Relaxed structures from a DFT study of the etch step (*AsH)(*Cl)GaCl2 → the surface without it + GaCl3(g) (GaCl3 leaving; once the site has reacted with 3 HCl) on bare In0.5Ga0.5As(110)

They can include metastable forms, forms that only their symmetry keeps from distorting, and reference structures, such as a clean host or a free molecule. Many lattices were held, and may come from another functional. Learned potentials proposed many of the starting structures, and made any amorphous part.

A slab (30 As, 1 Cl, 15 Ga, 1 H and 15 In atoms), relaxed in r2SCAN+rVV10 with the first 24 atoms held:
62
Lattice="10.1604 0 0 -0.0606 14.3474 0 0 0 22.5" pbc="T T F"
As 9.29 2.441 6
As 2.495 7.223 6.001
As 5.863 12.005 6.002
As 2.868 0.101 6.187
As 6.235 4.884 6.186
As 9.6 9.665 6.185
In 0.324 0.246 6.726
In 3.692 5.027 6.726
In 7.057 9.808 6.729
Ga 7.025 2.679 6.833
Ga 0.23 7.46 6.834
Ga 3.598 12.243 6.835
As 5.894 1.146 8.337
In 0.028 3.471 8.277
As 9.26 5.927 8.338
In 3.393 8.253 8.278
As 2.467 10.711 8.339
In 6.761 13.036 8.279
Ga 3.418 1.101 8.382
Ga 6.785 5.884 8.382
Ga -0.008 10.668 8.379
As 2.648 3.445 8.492
As 6.013 8.226 8.495
As 9.381 13.01 8.493
As 5.934 4.759 10.431
As 9.288 9.535 10.431
As 2.559 0.002 10.455
In 6.847 2.301 10.499
As 9.474 2.282 10.54
Ga 3.453 4.666 10.502
As 2.681 7.043 10.54
In 0.051 7.07 10.501
Ga 6.813 9.467 10.481
As 6.035 11.827 10.521
In 3.408 11.898 10.476
Ga 0.012 14.269 10.494
As 5.902 8.24 12.442
As 2.538 3.52 12.501
Ga 6.827 13.146 12.459
As 9.284 13.115 12.519
Ga 0.064 3.437 12.628
As 9.423 5.789 12.646
Ga 3.434 8.204 12.614
As 2.603 10.555 12.595
In 3.486 1.07 12.711
As 6.104 1.095 12.672
In 6.783 5.744 12.741
In -0.023 10.635 12.676
Ga 3.444 12.189 14.141
Ga 0.365 7.336 14.15
In 0.272 0.323 14.316
In 3.7 4.994 14.304
In 7.143 9.559 14.26
As 5.879 11.885 14.407
Ga 7.049 2.379 14.603
As 9.499 2.662 14.821
As 2.697 7.364 14.806
As 6.149 4.652 15.037
As 9.589 9.426 15.009
As 2.697 14.258 15.028
H 6.302 12.742 15.575
Cl 6.479 1.056 16.304

A slab (30 As, 2 Cl, 15 Ga, 2 H and 15 In atoms), relaxed in r2SCAN+rVV10 with the first 24 atoms held:
64
Lattice="10.1604 0 0 -0.0606 14.3474 0 0 0 22.5" pbc="T T F"
As 9.29 2.441 6
As 2.495 7.223 6.001
As 5.863 12.005 6.002
As 2.868 0.101 6.187
As 6.235 4.884 6.186
As 9.6 9.665 6.185
In 0.324 0.246 6.726
In 3.692 5.027 6.726
In 7.057 9.808 6.729
Ga 7.025 2.679 6.833
Ga 0.23 7.46 6.834
Ga 3.598 12.243 6.835
As 5.894 1.146 8.337
In 0.028 3.471 8.277
As 9.26 5.927 8.338
In 3.393 8.253 8.278
As 2.467 10.711 8.339
In 6.761 13.036 8.279
Ga 3.418 1.101 8.382
Ga 6.785 5.884 8.382
Ga -0.008 10.668 8.379
As 2.648 3.445 8.492
As 6.013 8.226 8.495
As 9.381 13.01 8.493
As 5.933 4.755 10.421
As 9.292 9.522 10.424
As 2.5 14.333 10.449
In 6.84 2.304 10.501
As 9.468 2.269 10.524
Ga 3.454 4.674 10.501
As 2.686 7.045 10.537
In 0.058 7.059 10.508
Ga 6.816 9.451 10.493
As 6.044 11.819 10.522
In 3.412 11.878 10.486
Ga 0.023 14.261 10.488
As 5.899 8.204 12.441
Ga 0.182 3.527 12.482
As 2.62 3.582 12.524
Ga 6.837 13.116 12.473
As 9.305 13.078 12.505
Ga 3.433 8.157 12.644
As 2.619 10.532 12.601
In 3.445 1.096 12.687
As 6.065 1.06 12.65
As 9.413 5.803 12.664
In -0.009 10.588 12.679
In 6.749 5.697 12.752
Ga 3.473 12.16 14.14
Ga 0.404 7.325 14.181
In 0.412 0.141 14.332
In 7.151 9.506 14.255
As 9.302 2.402 14.419
As 5.901 11.842 14.408
Ga 6.788 2.392 14.622
In 3.523 4.827 14.688
As 2.719 7.355 14.83
As 9.589 9.411 15.019
As 6.124 4.68 15.055
As 2.807 14.26 15.068
H 9.907 3.131 15.592
H 6.318 12.692 15.584
Cl 6.465 1.026 16.332
Cl 2.349 3.471 16.316

A slab (30 As, 2 Cl, 15 Ga, 2 H and 15 In atoms), relaxed in r2SCAN+rVV10 with the first 24 atoms held:
64
Lattice="10.1604 0 0 -0.0606 14.3474 0 0 0 25" pbc="T T F"
As 9.29 2.441 6
As 2.495 7.223 6.001
As 5.863 12.005 6.002
As 2.868 0.101 6.187
As 6.235 4.884 6.186
As 9.6 9.665 6.185
In 0.324 0.246 6.726
In 3.692 5.027 6.726
In 7.057 9.808 6.729
Ga 7.025 2.679 6.833
Ga 0.23 7.46 6.834
Ga 3.598 12.243 6.835
As 5.894 1.146 8.337
In 0.028 3.471 8.277
As 9.26 5.927 8.338
In 3.393 8.253 8.278
As 2.467 10.711 8.339
In 6.761 13.036 8.279
Ga 3.418 1.101 8.382
Ga 6.785 5.884 8.382
Ga -0.008 10.668 8.379
As 2.648 3.445 8.492
As 6.013 8.226 8.495
As 9.381 13.01 8.493
As 5.938 4.689 10.388
As 9.283 9.55 10.431
As 9.415 2.247 10.493
Ga 3.463 4.696 10.474
In 0.049 7.099 10.486
As 2.674 7.051 10.539
Ga 6.79 9.506 10.477
In 3.431 11.882 10.48
Ga 0.035 14.255 10.494
As 2.515 14.342 10.459
In 6.764 2.171 10.602
As 6.051 11.871 10.556
As 2.57 3.435 12.431
Ga 0.111 3.488 12.425
In 6.835 5.876 12.532
As 5.897 8.316 12.463
As 9.209 13.07 12.453
Ga 3.429 8.253 12.581
As 2.644 10.595 12.638
Ga 6.699 13.161 12.618
In 3.635 0.987 12.701
As 9.452 5.806 12.65
In 0.008 10.63 12.681
As 6.219 1.175 12.92
In 3.396 5.068 14.225
Ga 0.297 7.414 14.18
In 7.025 9.841 14.231
Ga 3.753 12.121 14.181
In 0.382 14.335 14.238
As 9.581 2.411 14.543
As 5.957 4.703 14.744
As 2.649 7.445 14.815
As 6.074 12.164 14.822
As 9.486 9.463 14.978
As 2.807 14.188 15.02
H 0.476 3.042 15.429
H 6.169 5.905 15.64
Ga 7.604 3.185 15.836
Cl 6.627 1.516 16.789
Cl 8.566 4.62 17.188

A slab (30 As, 2 Cl, 15 Ga, 2 H and 15 In atoms), relaxed in r2SCAN+rVV10 with the first 24 atoms held:
64
Lattice="10.1604 0 0 -0.0606 14.3474 0 0 0 25" pbc="T T F"
As 9.29 2.441 6
As 2.495 7.223 6.001
As 5.863 12.005 6.002
As 2.868 0.101 6.187
As 6.235 4.884 6.186
As 9.6 9.665 6.185
In 0.324 0.246 6.726
In 3.692 5.027 6.726
In 7.057 9.808 6.729
Ga 7.025 2.679 6.833
Ga 0.23 7.46 6.834
Ga 3.598 12.243 6.835
As 5.894 1.146 8.337
In 0.028 3.471 8.277
As 9.26 5.927 8.338
In 3.393 8.253 8.278
As 2.467 10.711 8.339
In 6.761 13.036 8.279
Ga 3.418 1.101 8.382
Ga 6.785 5.884 8.382
Ga -0.008 10.668 8.379
As 2.648 3.445 8.492
As 6.013 8.226 8.495
As 9.381 13.01 8.493
As 9.293 9.547 10.431
As 2.489 14.33 10.444
In 6.881 2.345 10.462
As 9.498 2.273 10.541
Ga 3.45 4.68 10.506
As 5.935 4.776 10.461
As 2.681 7.045 10.535
In 0.057 7.089 10.488
Ga 6.807 9.462 10.481
As 6.034 11.802 10.501
In 3.409 11.867 10.492
Ga 0.014 14.241 10.492
As 5.994 0.887 12.424
As 5.909 8.294 12.445
Ga 0.137 3.526 12.532
As 9.235 13.064 12.471
As 2.604 3.542 12.556
As 9.436 5.823 12.649
Ga 3.446 8.233 12.592
As 2.635 10.576 12.632
Ga 6.759 12.93 12.572
In 3.396 1.034 12.728
In 6.807 5.83 12.738
In 0.003 10.608 12.705
H 6.527 1.488 13.7
Ga 0.326 7.415 14.166
Ga 3.711 12.129 14.156
In 0.343 0.08 14.301
In 7.007 9.78 14.251
In 3.704 5.099 14.36
As 9.422 2.465 14.591
As 2.658 7.443 14.798
As 6.051 12.141 14.799
As 9.479 9.451 14.992
As 2.741 14.187 15.032
As 6.138 5.295 15.206
H 0.297 3.062 15.52
Ga 7.291 3.259 15.863
Cl 6.119 1.44 16.208
Cl 8.38 3.833 17.673

A slab (30 As, 2 Cl, 15 Ga, 2 H and 15 In atoms), relaxed in r2SCAN+rVV10 with the first 24 atoms held:
64
Lattice="10.1604 0 0 -0.0606 14.3474 0 0 0 22.5" pbc="T T F"
As 9.29 2.441 6
As 2.495 7.223 6.001
As 5.863 12.005 6.002
As 2.868 0.101 6.187
As 6.235 4.884 6.186
As 9.6 9.665 6.185
In 0.324 0.246 6.726
In 3.692 5.027 6.726
In 7.057 9.808 6.729
Ga 7.025 2.679 6.833
Ga 0.23 7.46 6.834
Ga 3.598 12.243 6.835
As 5.894 1.146 8.337
In 0.028 3.471 8.277
As 9.26 5.927 8.338
In 3.393 8.253 8.278
As 2.467 10.711 8.339
In 6.761 13.036 8.279
Ga 3.418 1.101 8.382
Ga 6.785 5.884 8.382
Ga -0.008 10.668 8.379
As 2.648 3.445 8.492
As 6.013 8.226 8.495
As 9.381 13.01 8.493
As 5.934 4.749 10.407
As 9.281 9.564 10.441
As 2.457 14.292 10.398
Ga 3.461 4.687 10.463
As 2.683 7.028 10.508
In 0.062 7.105 10.476
Ga 6.787 9.481 10.502
In 3.436 11.858 10.476
Ga -0.025 14.269 10.489
In 6.815 2.286 10.561
As 9.457 2.28 10.555
As 6.053 11.875 10.58
In 3.462 1.102 12.544
Ga 0.205 3.481 12.543
As 2.643 3.59 12.468
As 5.908 8.233 12.456
As 2.611 10.45 12.538
As 9.218 13.101 12.509
As 9.472 5.791 12.601
Ga 3.439 8.115 12.599
In 6.844 5.758 12.659
In -0.022 10.625 12.723
Ga 6.722 13.075 12.691
As 6.055 1.108 12.797
Ga 0.331 7.36 14.139
Ga 3.825 11.797 14.081
In 7.038 9.721 14.236
In 0.126 0.322 14.297
In 3.678 4.981 14.465
As 2.54 13.825 14.543
As 9.52 2.713 14.743
As 2.65 7.366 14.818
Ga 5.975 2.493 14.927
As 6.053 12.056 14.872
As 6.226 4.886 15.019
As 9.502 9.408 14.987
H 0.678 3.083 15.418
H 3.29 0.136 15.707
Cl 3.653 2.697 15.84
Cl 6.694 1.111 16.46

A slab (30 As, 3 Cl, 15 Ga, 3 H and 15 In atoms), relaxed in r2SCAN+rVV10 with the first 24 atoms held:
66
Lattice="10.1604 0 0 -0.0606 14.3474 0 0 0 22.5" pbc="T T F"
As 9.29 2.441 6
As 2.495 7.223 6.001
As 5.863 12.005 6.002
As 2.868 0.101 6.187
As 6.235 4.884 6.186
As 9.6 9.665 6.185
In 0.324 0.246 6.726
In 3.692 5.027 6.726
In 7.057 9.808 6.729
Ga 7.025 2.679 6.833
Ga 0.23 7.46 6.834
Ga 3.598 12.243 6.835
As 5.894 1.146 8.337
In 0.028 3.471 8.277
As 9.26 5.927 8.338
In 3.393 8.253 8.278
As 2.467 10.711 8.339
In 6.761 13.036 8.279
Ga 3.418 1.101 8.382
Ga 6.785 5.884 8.382
Ga -0.008 10.668 8.379
As 2.648 3.445 8.492
As 6.013 8.226 8.495
As 9.381 13.01 8.493
As 9.303 9.553 10.444
As 2.469 14.299 10.407
As 9.497 2.267 10.544
In 6.882 2.353 10.461
Ga 3.444 4.689 10.493
As 5.927 4.782 10.452
As 2.68 7.044 10.526
In 0.055 7.087 10.497
Ga 6.821 9.443 10.488
In 3.421 11.849 10.494
As 6.042 11.791 10.509
Ga -0.006 14.233 10.513
As 5.955 0.843 12.388
Ga 0.178 3.54 12.498
As 2.624 3.63 12.55
As 5.901 8.312 12.474
As 9.259 13.113 12.534
In 3.346 1.137 12.594
Ga 3.435 8.165 12.613
As 2.614 10.518 12.602
Ga 6.793 12.892 12.583
As 9.43 5.816 12.658
In 6.793 5.852 12.717
In -0.025 10.635 12.731
H 6.485 1.479 13.663
Ga 3.804 11.934 14.132
Ga 0.356 7.399 14.165
In 7.049 9.772 14.291
As 9.393 2.452 14.534
As 2.514 13.972 14.621
In 3.475 4.901 14.731
As 2.678 7.408 14.812
As 6.076 12.14 14.847
In 10.023 14.257 14.772
As 9.516 9.434 15.014
As 6.085 5.119 15.11
Ga 7.064 2.995 15.194
H 10.144 3.16 15.64
H 3.286 0.295 15.77
Cl 2.503 3.403 16.354
Cl 6.338 1.409 16.463
Cl 9.231 13.069 16.645

A slab (30 As, 2 Cl, 15 Ga, 2 H and 15 In atoms), relaxed in r2SCAN+rVV10 with the first 24 atoms held:
64
Lattice="10.1604 0 0 -0.0606 14.3474 0 0 0 25" pbc="T T F"
As 9.29 2.441 6
As 2.495 7.223 6.001
As 5.863 12.005 6.002
As 2.868 0.101 6.187
As 6.235 4.884 6.186
As 9.6 9.665 6.185
In 0.324 0.246 6.726
In 3.692 5.027 6.726
In 7.057 9.808 6.729
Ga 7.025 2.679 6.833
Ga 0.23 7.46 6.834
Ga 3.598 12.243 6.835
As 5.894 1.146 8.337
In 0.028 3.471 8.277
As 9.26 5.927 8.338
In 3.393 8.253 8.278
As 2.467 10.711 8.339
In 6.761 13.036 8.279
Ga 3.418 1.101 8.382
Ga 6.785 5.884 8.382
Ga -0.008 10.668 8.379
As 2.648 3.445 8.492
As 6.013 8.226 8.495
As 9.381 13.01 8.493
As 5.936 4.744 10.403
As 9.283 9.564 10.44
As 2.458 14.291 10.398
Ga 3.462 4.691 10.46
As 2.685 7.034 10.511
In 0.065 7.105 10.475
Ga 6.79 9.477 10.506
In 3.434 11.856 10.476
Ga -0.025 14.264 10.493
In 6.816 2.282 10.565
As 9.457 2.276 10.551
As 6.052 11.872 10.576
In 3.469 1.104 12.54
Ga 0.207 3.475 12.537
As 2.644 3.589 12.465
As 5.906 8.229 12.46
As 2.617 10.458 12.549
As 9.218 13.092 12.509
As 9.474 5.785 12.597
Ga 3.437 8.121 12.606
In 6.846 5.756 12.655
In -0.017 10.616 12.726
Ga 6.719 13.07 12.685
As 6.06 1.106 12.804
Ga 0.331 7.36 14.13
Ga 3.826 11.805 14.097
In 7.034 9.715 14.241
In 0.126 0.318 14.293
In 3.679 4.983 14.458
As 2.542 13.831 14.544
As 9.513 2.708 14.733
As 2.646 7.364 14.822
Ga 5.976 2.497 14.938
As 6.059 12.055 14.873
As 6.226 4.891 15.016
As 9.498 9.402 14.989
H 0.664 3.085 15.414
H 3.287 0.144 15.711
Cl 3.654 2.712 15.848
Cl 6.688 1.123 16.48

A slab (30 As, 3 Cl, 15 Ga, 3 H and 15 In atoms), relaxed in r2SCAN+rVV10 with the first 24 atoms held:
66
Lattice="10.1604 0 0 -0.0606 14.3474 0 0 0 25" pbc="T T F"
As 9.29 2.441 6
As 2.495 7.223 6.001
As 5.863 12.005 6.002
As 2.868 0.101 6.187
As 6.235 4.884 6.186
As 9.6 9.665 6.185
In 0.324 0.246 6.726
In 3.692 5.027 6.726
In 7.057 9.808 6.729
Ga 7.025 2.679 6.833
Ga 0.23 7.46 6.834
Ga 3.598 12.243 6.835
As 5.894 1.146 8.337
In 0.028 3.471 8.277
As 9.26 5.927 8.338
In 3.393 8.253 8.278
As 2.467 10.711 8.339
In 6.761 13.036 8.279
Ga 3.418 1.101 8.382
Ga 6.785 5.884 8.382
Ga -0.008 10.668 8.379
As 2.648 3.445 8.492
As 6.013 8.226 8.495
As 9.381 13.01 8.493
As 2.538 0 10.433
In 6.908 2.343 10.447
As 5.925 4.759 10.44
As 9.284 9.559 10.448
Ga 3.444 4.684 10.497
As 2.662 7.038 10.515
In 0.04 7.088 10.496
Ga 6.793 9.422 10.508
As 6.036 11.785 10.509
In 3.415 11.895 10.473
Ga -0.004 14.274 10.483
As 9.523 2.304 10.576
As 6.028 0.9 12.425
As 5.875 8.197 12.448
As 9.244 13.095 12.488
In 3.441 1.183 12.613
Ga 0.191 3.509 12.623
As 2.645 3.666 12.584
As 9.408 5.795 12.63
Ga 3.406 8.192 12.584
As 2.603 10.545 12.564
Ga 6.764 12.932 12.561
In -0.035 10.618 12.743
In 6.774 5.685 12.771
H 6.573 1.536 13.678
Ga 0.232 7.429 14.127
Ga 3.806 11.923 14.104
In 6.946 9.709 14.234
In 0.061 0.349 14.303
In 3.558 5.185 14.579
As 2.511 13.958 14.613
As 9.363 2.707 14.77
As 2.531 7.555 14.788
As 6.07 12.109 14.81
As 9.402 9.45 15.002
As 6.061 5.421 15.244
H 0.49 3.071 15.505
H 3.241 0.329 15.757
Cl 5.986 1.254 16.102
Cl 3.222 3.415 16.437
Ga 5.655 3.391 16.497
Cl 6.129 3.779 18.566

A slab (30 As, 3 Cl, 15 Ga, 3 H and 15 In atoms), relaxed in r2SCAN+rVV10 with the first 24 atoms held:
66
Lattice="10.1604 0 0 -0.0606 14.3474 0 0 0 25" pbc="T T F"
As 9.29 2.441 6
As 2.495 7.223 6.001
As 5.863 12.005 6.002
As 2.868 0.101 6.187
As 6.235 4.884 6.186
As 9.6 9.665 6.185
In 0.324 0.246 6.726
In 3.692 5.027 6.726
In 7.057 9.808 6.729
Ga 7.025 2.679 6.833
Ga 0.23 7.46 6.834
Ga 3.598 12.243 6.835
As 5.894 1.146 8.337
In 0.028 3.471 8.277
As 9.26 5.927 8.338
In 3.393 8.253 8.278
As 2.467 10.711 8.339
In 6.761 13.036 8.279
Ga 3.418 1.101 8.382
Ga 6.785 5.884 8.382
Ga -0.008 10.668 8.379
As 2.648 3.445 8.492
As 6.013 8.226 8.495
As 9.381 13.01 8.493
As 2.554 0.001 10.435
As 5.922 4.67 10.38
As 9.289 9.559 10.449
As 9.439 2.275 10.527
Ga 3.441 4.68 10.496
As 2.678 7.037 10.52
In 0.057 7.097 10.486
Ga 6.795 9.485 10.489
In 3.435 11.905 10.455
As 6.05 11.851 10.546
Ga 0.008 14.277 10.488
In 6.798 2.169 10.594
As 2.574 3.526 12.489
In 6.898 5.87 12.471
As 5.88 8.289 12.474
As 9.215 13.106 12.474
In 3.664 1.118 12.565
Ga 0.121 3.404 12.564
As 9.49 5.779 12.643
Ga 3.405 8.2 12.579
As 2.629 10.551 12.56
Ga 6.7 13.167 12.571
In -0.008 10.659 12.712
As 6.227 1.175 12.913
Ga 0.268 7.451 14.133
Ga 3.825 11.923 14.118
In 7.006 9.822 14.227
In 0.102 0.323 14.27
In 3.379 5.079 14.414
As 2.55 13.964 14.57
As 9.376 2.666 14.765
As 5.976 4.854 14.771
As 2.585 7.498 14.8
As 6.076 12.166 14.817
As 9.455 9.478 14.986
H 0.535 3.068 15.428
H 6.09 6.1 15.625
H 3.263 0.303 15.744
Cl 5.942 1.226 16.535
Cl 3.183 3.466 16.513
Ga 5.515 3.333 16.639
Cl 6.112 4.294 18.461

A slab (30 As, 3 Cl, 15 Ga, 3 H and 15 In atoms), relaxed in r2SCAN+rVV10 with the first 24 atoms held:
66
Lattice="10.1604 0 0 -0.0606 14.3474 0 0 0 25" pbc="T T F"
As 9.29 2.441 6
As 2.495 7.223 6.001
As 5.863 12.005 6.002
As 2.868 0.101 6.187
As 6.235 4.884 6.186
As 9.6 9.665 6.185
In 0.324 0.246 6.726
In 3.692 5.027 6.726
In 7.057 9.808 6.729
Ga 7.025 2.679 6.833
Ga 0.23 7.46 6.834
Ga 3.598 12.243 6.835
As 5.894 1.146 8.337
In 0.028 3.471 8.277
As 9.26 5.927 8.338
In 3.393 8.253 8.278
As 2.467 10.711 8.339
In 6.761 13.036 8.279
Ga 3.418 1.101 8.382
Ga 6.785 5.884 8.382
Ga -0.008 10.668 8.379
As 2.648 3.445 8.492
As 6.013 8.226 8.495
As 9.381 13.01 8.493
As 5.925 4.669 10.379
As 9.286 9.56 10.448
As 2.492 14.341 10.432
As 9.443 2.275 10.528
Ga 3.443 4.682 10.495
As 2.679 7.038 10.52
In 0.06 7.1 10.484
Ga 6.792 9.486 10.491
In 3.436 11.897 10.459
As 6.05 11.852 10.548
Ga 0.006 14.275 10.491
In 6.802 2.167 10.594
As 2.576 3.525 12.488
In 6.905 5.868 12.467
As 5.877 8.285 12.474
As 9.213 13.104 12.479
In 3.668 1.118 12.552
Ga 0.124 3.413 12.566
As 9.498 5.789 12.646
Ga 3.401 8.194 12.586
As 2.624 10.545 12.562
Ga 6.698 13.168 12.576
In -0.013 10.654 12.714
As 6.228 1.178 12.914
Ga 3.811 11.93 14.116
Ga 0.266 7.452 14.16
In 7.001 9.819 14.227
In 0.099 0.329 14.267
In 3.377 5.071 14.421
As 2.549 13.976 14.564
As 9.384 2.674 14.77
As 5.977 4.853 14.759
As 2.588 7.495 14.812
As 6.065 12.162 14.816
As 9.45 9.485 14.995
H 0.549 3.066 15.429
H 6.102 6.1 15.613
H 3.266 0.31 15.74
Cl 5.975 1.23 16.536
Cl 3.21 3.466 16.525
Ga 5.547 3.338 16.635
Cl 6.165 4.305 18.447

A slab (30 As, 14 Ga, 3 H and 15 In atoms), relaxed in r2SCAN+rVV10 with the first 24 atoms held:
62
Lattice="10.1604 0 0 -0.0606 14.3474 0 0 0 25" pbc="T T F"
As 9.29 2.441 6
As 2.495 7.223 6.001
As 5.863 12.005 6.002
As 2.868 0.101 6.187
As 6.235 4.884 6.186
As 9.6 9.665 6.185
In 0.324 0.246 6.726
In 3.692 5.027 6.726
In 7.057 9.808 6.729
Ga 7.025 2.679 6.833
Ga 0.23 7.46 6.834
Ga 3.598 12.243 6.835
As 5.894 1.146 8.337
In 0.028 3.471 8.277
As 9.26 5.927 8.338
In 3.393 8.253 8.278
As 2.467 10.711 8.339
In 6.761 13.036 8.279
Ga 3.418 1.101 8.382
Ga 6.785 5.884 8.382
Ga -0.008 10.668 8.379
As 2.648 3.445 8.492
As 6.013 8.226 8.495
As 9.381 13.01 8.493
As 2.551 -0.001 10.429
As 5.939 4.708 10.411
As 9.295 9.551 10.442
In 3.439 11.907 10.448
As 9.438 2.277 10.539
Ga 3.464 4.684 10.477
As 2.66 7.032 10.513
In 0.031 7.076 10.502
Ga 6.806 9.473 10.488
As 6.053 11.838 10.538
Ga 0.004 14.282 10.483
In 6.789 2.2 10.6
In 3.672 1.137 12.531
As 2.577 3.541 12.483
Ga 3.432 8.219 12.542
As 5.899 8.263 12.452
As 9.215 13.086 12.458
Ga 0.122 3.444 12.563
As 9.397 5.77 12.644
As 2.629 10.552 12.551
Ga 6.7 13.155 12.551
In 6.751 5.764 12.686
In -0.005 10.639 12.708
As 6.228 1.155 12.917
Ga 0.282 7.399 14.103
Ga 3.846 11.9 14.105
In 0.115 0.308 14.226
In 7.016 9.786 14.207
In 3.598 5.155 14.253
As 2.568 13.946 14.528
As 9.509 2.67 14.813
As 2.607 7.478 14.763
As 6.095 12.14 14.803
As 6.014 4.553 14.925
As 9.472 9.437 14.971
H 0.735 2.99 15.382
H 6.131 5.904 15.645
H 3.253 0.286 15.717
